First-principles data

At the HSE06 level, Li5CuN2 [P6/mmm] shows a computed VBM–CBM gap of 1.26 eV.